Simulation summary

PET-OMat-S (machine-learned potential) gives pyrite-type SiN₂ (+2.4% [001] uniaxial strain) an energy relative to the unstrained cell of 7.983 meV/atom and a uniaxial stress, positive in tension of 13.75 GPa.
DFT-HSE06 predicts that NaHg2GaS4 [Ama2] (remark: doubtful: it includes the strain energy of another functional's geometry) has an energy relative to the I-42m order of 41.48 meV/atom.
GW (G0W0@PBE) gives Cd₄GeSiO₈ [P2/m] (+0.8% isotropic strain within the (010) plane) a calculated smallest direct gap of 1.685 eV.
DFT-PBEsol predicts that ScHOSe [P2₁/m] (using the LuHOSe cell parameters) has a hole mass (harmonic mean over directions) of 0.678 m_e, a shear modulus (Hill average) of 24.87 GPa, a Young's modulus (Hill average) of 63.41 GPa, a Poisson's ratio (Hill average) of 0.275 and a longitudinal speed of sound in a polycrystal of 4.603 km/s.
DFT-HSE06 predicts that Ba₃Fe₂CuO₈ [Pmmm] has a calculated band gap of 0.00 eV.
SG4 gives WMoPd₄ [P4/mmm] a density of states within about 0.2 eV of the Fermi level of 0.749 states/eV per atom.
As measured, In2O3 (cubic, Ia-3) at ambient pressure has a band gap of 2.8 eV (direct). DFT-PBEsol gives In₂O₃ [C2/m] (4 GPa) a calculated smallest direct gap of 0.790 eV.
DFT-r2SCAN gives In₄N₂PAs [P3m1] a density of 5.880 g/cm³, a mean distance to the nearest neighbour of 2.287 Å, a lattice constant a of 3.865 Å and a lattice constant c of 12.95 Å.
PET-OMat-S (machine-learned potential) gives MnFe₅Ga₄ [P4/mmm] a lowest optical phonon at the zone centre (negative if imaginary) of 78.71 cm⁻¹.
DFT (LDA) gives Mn₂AlGaN [P4/mmm] (remark: doubtful) a magnetocrystalline anisotropy (positive for an easy axis) of 0.110 meV/atom, a magnetocrystalline anisotropy per volume (positive for an easy axis) of 1.532 MJ/m³ and an orbital moment of the most magnetic element of 0.020 μB.
DFT-PBEsol gives MnAlSbS [R3m] (remark: not the ground state) a magnetic moment of 1.24 μB/atom.
PET-OMat-S (machine-learned potential) gives ScTiFe₂ [P4/mmm] a volume of 14.0 Å³/atom.
PBEsol+D3 predicts that PN₂Cl₅ [P1] has a calculated smallest direct gap of 2.819 eV.
DFT-HSE06 gives PbCdSn₂Se₄ [Imma] a calculated band gap of 0.00 eV.
DFT-PBEsol gives TaCoGe₂ [P4/nmm] a bulk modulus of 182 GPa.
DFT-PBEsol gives Ag₂CdSiS₄ [I4̄2m] a volume of 21.6 Å³/atom.
GW (G0W0@PBEsol) predicts that Ir₄P₄Se₃S [R3] has a calculated band gap of 1.91 eV.
DFT-PBEsol predicts that MoPd₃ [R3̄m] has a volume of 14.7 Å³/atom.
DFT-r2SCAN gives WMn2AlB4 [Pmmm] (on the lattice of CrMn2AlB4) a magnetic moment of 0.36 μB/atom.
DFT-r2SCAN predicts that YNiCuZn [R3m] (under uniaxial strain of +2% in the [112̄0] direction, other dimensions fixed) has a density of states within about 0.2 eV of the Fermi level of 0.545 states/eV per atom, a mean Fermi velocity of 5.378 10⁵ m/s, an energy relative to the unstrained cell of 3.370 meV/atom and a uniaxial stress, positive in tension of 3.200 GPa.
PET-OMat-S+D3(BJ) (machine-learned potential) gives In2GaAlN4 [Amm2] (+1% uniaxial strain along [100], other dimensions held) an energy relative to the unstrained cell of 1.142 meV/atom and a uniaxial stress, positive in tension of 2.745 GPa.
DFT-r2SCAN predicts that CdLaAu2Zn2 [P-3m1] has a density of 10.36 g/cm³, a mean distance to the nearest neighbour of 2.771 Å, a lattice constant a of 4.504 Å, a lattice constant c of 7.078 Å and a mean distance from the Cd site to its 12 nearest neighbours of 2.981 Å.
MACE-MPA-0 (machine-learned potential) gives InPS₂ [R3̄m] a formation energy of 0.09 eV/atom.
r2SCAN+D3(BJ) gives Sn₂V₂SSe₇ [P3m1] a density of 5.731 g/cm³, a mean distance to the nearest neighbour of 2.614 Å, a lattice constant a of 3.590 Å, a lattice constant c of 23.98 Å and a mean distance from the Sn site to its 6 nearest neighbours of 2.704 Å.
PBEsol+SOC predicts that Fe₇Pb₇F₃₄ [C2/m] (remark: not the ground state) has a magnetic moment of 0.71 μB/atom.
DFT-PBEsol gives In₂AlSe₄ [I4̄] a density of states within about 0.2 eV of the Fermi level of 0.331 states/eV per atom.
DFT-r2SCAN gives K₂SrPbI₆ [Fm3̄m] (using the K₂CaPbI₆ cell parameters) an electron effective mass of 0.34 m_e.
rev-vdW-DF2 gives Zr₂TiS₆ [P3̄1m] a lowest optical phonon at the zone centre (negative if imaginary) of 61.96 cm⁻¹.
vdW-DF3-opt2 predicts that Xe [Fm3̄m] has a volume of 56.9 Å³/atom.
DFT-r2SCAN predicts that UPtCu₄ [F4̄3m] has a calculated band gap of 0.19 eV.
PET-OMAD-S (machine-learned potential) predicts that In₄NAs₃ [Pmm2] has a volume of 24.5 Å³/atom.
DFT-PBEsol gives TlHgNO₃Cl₂ [P6₃/mmc] an electron effective mass of 1.18 m_e.